Simulation summary

At the DFT-LDA level, polar o-ZrO2 co-doped on the cation sublattice with Mg (3.12%) and W (3.12%) (no applied stress, one quasirandom Zr30MgWO64 supercell, single-domain homogeneous reversal, Pbcm-mediated, O crossing from one side of the cation planes to the other) (remark: not checked against measurements) shows a switching barrier of 129.8 meV per formula unit, an energy of the reversed state relative to the start, with the dopants left in place of -0.9 meV per formula unit and a spontaneous polarization (half the charge switched along c) of 67.2 μC/cm².

According to HSE06 ΔSCF, an O atom (bonded to 1 Ga at 1.93 Å, 1 Zn at 2.07 Å and 2 In at 2.14 to 2.31 Å; 3.2 Å from the defect's centre; 3.2 Å into the amorphous InGaZnO4 from the interface) at an O vacancy with added Cl (charge +1; 6.4 Å into the amorphous InGaZnO4 from the interface) in a stack of SiO2 on InGaZnO4 (both amorphous, model 2) (remark: atoms' shifts narrowly missed their lab check; one small model of the interface; includes a wider rearrangement of the stack) has a core-level O 1s binding-energy shift (relative to the mean line inside the amorphous InGaZnO4 without the defect) of 1.06 eV.

According to r²SCAN, Al impurity at the Sigma 3 (111) symmetric tilt boundary about [1-10] in bcc Mo (solute on the Mo site 1.9 Å away from the interface plane, boundary area of 0.69 nm² per solute atom) (remark: this method missed its lab check) has a segregation energy from a substitutional site in bulk Mo (negative if bound) of 0.04 eV.

According to r2SCAN+rVV10//rev-vdW-DF2, Br atom transfer from adsorbed SiBr3 to the Si-terminated Mo5Si3(110) surface, leaving SiBr2* (remark: not checked against measurements) has a reaction energy (each species adsorbed separately) of -1.21 eV.

According to PBE0-D3(BJ)//ωB97X-D3(BJ), SiH2ClCH3 + BH3 → SiH3Cl + BH2CH3 (gas-phase ligand exchange) (remark: not checked against measurements) has a reaction enthalpy at 298 K of -6.1 kJ/mol.

According to r2SCAN+rVV10, an O vacancy near the interface of amorphous SiO2 on monolayer MoS2 (7.3 Å into the amorphous SiO2 from interface 2, at a site bonded to 2 Si, Fermi level at the VBM of monolayer MoS2, against O2 molecules) (remark: one site in one model; not converged with the cell's size; not checked against measurements) has a formation energy (charge +2) of 6.15 eV.

At the HSE level, an As vacancy near the Al2O3/In-terminated InAs(001) interface (2.0 Å deep in InAs, measured from interface 1 (upper cation-terminated (001) face of InAs against Al2O3), 4 In neighbours) (remark: one site in one model; includes a wider rearrangement of the stack; the defect moves or rebonds away from this site; a charge may be bound only by the small cell; this method missed its lab check) shows an effective correlation energy U (charge -1) of 0.84 eV.

At the HSE06-D3(BJ)//r2SCAN+rVV10 level, the ligand transfer F* + SiCl2(CH3)2 → Cl* + SiFCl(CH3)2, which hands Cl to a top Hf atom (originally bonded to 6 F) on amorphous HfOF2 (1.39 nm² cell) (remark: not checked against measurements; one site of one small amorphous model) shows an adsorption energy before reaction (negative if bound) of -0.92 eV, a reaction energy (from the separated reactants to the separated products) of -0.21 eV, a reaction energy (from the separated reactants to the adsorbed products, before desorption) of -0.75 eV and a desorption energy of the gaseous product of 0.54 eV.

According to r2SCAN+rVV10, the band of the antisymmetric deformation of CH3 bonded to C (2 modes per cell) at the reacting site before the step O-H* + O-ZnEt* → (O)2Zn* + C2H6 (earlier: ZnEt2 binds at O-H and loses Et as C2H6) on amorphous InGaZnO4 with 6.9 OH/nm² (1.2 nm² surface cell) (remark: such values missed their lab check in r2SCAN+rVV10; one small patch, and a learned potential made the glass) has a harmonic wavenumber of the band's lowest mode of 1482 cm-1 and a harmonic wavenumber of the band's highest mode of 1490 cm-1.

At the r2SCAN+rVV10 level, the reaction O-Al(iBu)2* + H2O → O-Al(iBu)(OH)* + isobutane (co-reactant's ligand exchange; following O-H* + Al(iBu)3 → O-Al(iBu)2* + isobutane; the grafted Al is bonded to one O and one OH of the surface) on hydroxylated Al2O3(0001) of the α phase, with 15.3 bridging OH groups per nm² (cell area 1.37 nm²) shows a H-C distance at the transition state (a bond that the reaction forms) of 1.61 Å, a Al-O distance at the transition state (a bond that the reaction forms) of 2.08 Å, a O-H distance at the transition state (a bond that the reaction breaks) of 1.10 Å, a Al-C distance at the transition state (a bond that the reaction breaks) of 2.19 Å and a lower bound on the transition state's imaginary frequency of 513 cm-1.

At the r2SCAN+rVV10 level, the etch step (*O)2SiF2 + F(g) → (*O)SiF3 + *O• (F• breaking the Si-O back bond, from the Si side; once the site has reacted with 1 HF) on low-cristobalite SiO2(101) with 4.9 F per nm² (1.63 nm² supercell) shows a Bader charge of the reacting Si atom at the transition state of 3.39 e, a Bader charge of the reacting O atom at the transition state of -1.41 e and a Bader charge of the reacting F atom at the transition state of -0.32 e.

According to transition-state theory on r2SCAN+rVV10 with rev-vdW-DF2's prefactor, a single zirconium adatom on the clean (001) face of tetragonal W2N isostructural with β-Mo2N (remark: this method missed its lab check on barriers; the slab's magnetism may be an artefact; the surface is metastable, as it has a lower form) has a rate per path of hopping in the easiest direction (25 °C) of 9.6e-07 s⁻¹, a rate per path of hopping in the easiest direction (100 °C) of 0.0047 s⁻¹, a rate per path of hopping in the easiest direction (250 °C) of 75 s⁻¹ and a rate per path of hopping in the easiest direction (400 °C) of 16000 s⁻¹.

At the r2SCAN-D4//ωB97X-D3(BJ) level, gaseous Mo(CH3)Br3 (remark: the singlet is spin-contaminated, so the true gap may be twice this) shows an energy of the singlet relative to the triplet of 44.8 kJ/mol.

At the r2SCAN+rVV10 level, the reaction Ga(dmae)* + 2 F* → Ga vacancy + GaF2(dmae)(g) (dmae = 2-dimethylaminoethoxide) at a top Ga atom (originally bonded to 5 F) on fivefold site of GaF3(01-12) (2.01 nm² supercell) (remark: not checked against measurements) shows a desorption energy of the etch product of 5.21 eV.

At the LAK on r2SCAN geometries level, an O atom (bonded to 1 In and 2 Zn at 1.89 to 2.02 Å) in amorphous In-Ga-Zn oxide (In:Ga:Zn = 1:3:6) (defect-free, quenched sample 7) (remark: such values missed their lab check; a learned potential made the glass) shows a quadrupole coupling C_Q of ¹⁷O of 4.04 MHz.

According to GGA-PBEsol, Ruddlesden-Popper Sr5Sn4O13 (stress-free, space group Cmc21, the ideal Ruddlesden-Popper cell's axes a ≤ b, single domain at 0 K and fixed strain) (remark: not checked against measurements) has a lowest principal static permittivity of 15.0, a middle principal static permittivity of 15.6 and a highest principal static permittivity of 18.8.

At the rev-vdW-DF2 level, breakdown of CH2CC already adsorbed on Si/Ti-terminated Ti5Si3(0001) into CH2* and C2* (remark: not checked against measurements; the program warned about an electronic state; an adsorbed atom has sunk below the surface) shows a reaction energy (each species adsorbed separately) of -1.75 eV.

At the r²SCAN level, O on C's site near the interface of SiO2 on 4H-SiC(11-20) (2.5 Å into the 4H-SiC from interface 1) (remark: one site in one model; one charge is only metastable; the same calculation in HSE06 missed its lab check) shows a transition level above valence band of 4H-SiC (+2/+1) of -0.66 eV.

According to r²SCAN, an In atom (with a share of the trapped electrons; neighbours O at 2.11, 2.14, 2.26 and 2.46 Å; nearest metal In at 2.83 Å; 1.69 Å from the defect) at an O vacancy with one H 4.6 Å away (charge -1; as H on metal; the missing O was bonded to 3 In and 1 Zn; the metals nearest to the vacant site are In at 1.7 Å, In at 2.3 Å, In at 2.5 Å, In at 2.5 Å and Zn at 3.5 Å) in amorphous In-Zn oxide (In:Zn = 1:1) (remark: a learned potential made the glass; it may ionize in a larger cell; metals trap two of the electrons, and in HSE06 such forms are almost never as stable as charge +1) has a gain of s electrons in the atom's sphere (relative to the same atom without the defect) of 0.16.

According to r²SCAN, N on O's site next to P on Si's site in HfSiO4 (space group I41/amd) (charge 0, Cs symmetry, atom: the defect's P, with 1 N and 3 O as neighbours) has a single-atom (Einstein) wavenumber (stiffest axis, with all other atoms held) of 788 cm-1, a single-atom (Einstein) wavenumber (middle axis, with all other atoms held) of 683 cm-1 and a single-atom (Einstein) wavenumber (softest axis, with all other atoms held) of 631 cm-1.

According to HSE06 on r2SCAN geometries, an O atom (bonded to 2 In and 1 Zn; 2.91 Å from the defect) at an O vacancy with one H 2.6 Å away (charge -1; as H on metal; the missing O was bonded to 3 In; the metals nearest to the vacant site are In at 1.5 Å, In at 2.0 Å, In at 2.3 Å, Ga at 3.1 Å and Zn at 3.2 Å) in amorphous InGaZnO_x (In/Ga/Zn molar ratio 2/3/1) (remark: such values missed their lab check; a learned potential made the glass; metals trap two of the electrons, and in HSE06 such forms are almost never as stable as charge +1) has a quadrupole coupling C_Q of ¹⁷O of 5.34 MHz.

At the HSE06 on r2SCAN geometries level, an O atom (bonded to 2 In and 2 Ga; 3.42 Å from the defect) at an O vacancy (charge +2; the missing O was bonded to 1 In, 1 Ga and 2 Zn; nearest metals Ga at 2.5 Å, In at 2.6 Å, Zn at 2.6 Å, Zn at 3.4 Å and Ga at 3.5 Å) in amorphous InGaZnO_x (In/Ga/Zn molar ratio 1/2/1) (remark: such values missed their lab check; a learned potential made the glass; the sign means little, as η is near 1) shows a quadrupole coupling C_Q of ¹⁷O of 2.18 MHz.

At the ωB97X-D3(BJ) level, the gas-phase exchange reaction between SiH[N(CH3)2]3 and Zn(C2H5)2 to form Si(CH2CH3)[N(CH3)2]3 + ZnH(C2H5) shows a Si-C distance (new bond in the first product) of 1.88 Å, a Si-C Mayer bond order (new bond in the first product) of 1.09, a Hirshfeld charge on the Si in the first product of 0.44 e, a Zn-H distance (new bond in the second product) of 1.54 Å, a Zn-H Mayer bond order (new bond in the second product) of 0.94 and a Hirshfeld charge on the Zn in the second product of 0.41 e.

At the ωB97X-D3(BJ) level, gaseous Ir(Me-amd)(SiH3)2(CO) (Me-amd: N,N'-dimethylacetamidinate) shows a dipole moment of 5.63 D.